DFT results

BaSr2(PO4)2 (R-3m); HSE; net magnetic moment 0.0 μB/atom
HfTi2N (Cmmm, #65); r²SCAN; net magnetic moment 0.0 μB/atom
Sr2SiO4 (P-3m1, #164); r²SCAN; net magnetic moment 0.0 μB/atom
AgZn2AlS4 (I-42m, #121); r²SCAN; net magnetic moment 0.0 μB/atom
V2MoRu (Fm-3m, #225); r²SCAN; net magnetic moment 0.0 μB/atom
NbVNi (Amm2, #38); r²SCAN; net magnetic moment 0.0 μB/atom
ThFeAl (C2/m, #12); r²SCAN (remark: the magnetic order is undecided); net magnetic moment 0.0 μB/atom
BaZr2F10 (C2/c); r²SCAN; net magnetic moment 0.0 μB/atom
Zr4Co2In4Ga (P2/m, #10); r²SCAN; net magnetic moment 0.0 μB/atom
AgMgPO4 (Cmcm, #63); r²SCAN; net magnetic moment 0.0 μB/atom
Ge2As2Te5 (P-3m1, #164); r2SCAN+rVV10; net magnetic moment 0.0 μB/atom
Ga2Ti7O6 (C2/m); r²SCAN; net magnetic moment 0.0 μB/atom
CsNa2F3 (Immm, #71); r²SCAN; net magnetic moment 0.0 μB/atom
Co9Si4B2 (I-42m, #121); r²SCAN; net magnetic moment 0.4 μB/atom
PbCdF6 (R-3, #148); r²SCAN; net magnetic moment 0.0 μB/atom
PbSe3 (P21/m, #11); r2SCAN+rVV10; net magnetic moment 0.0 μB/atom
Mo6Fe7 mu phase; r²SCAN; net magnetic moment 0.0 μB/atom
Cu2MgSiSe4 (Pmn21); HSE; net magnetic moment 0.0 μB/atom
Mn2V3O8 (Pca21, #29); r2SCAN+U; net magnetic moment 1.0 μB/atom
FeCo5Ga4 (R-3m); r²SCAN; net magnetic moment 0.0 μB/atom
ZnMnCr4S8 (F-43m); r²SCAN; net magnetic moment 0.5 μB/atom
Sr3Cu4Ge4 (Immm); r²SCAN; net magnetic moment 0.0 μB/atom
YCoGa (Pnma, #62); r²SCAN; net magnetic moment 0.0 μB/atom
Sr3Cu2Sc2O5S2 (I4/mmm, #139); r²SCAN; net magnetic moment 0.0 μB/atom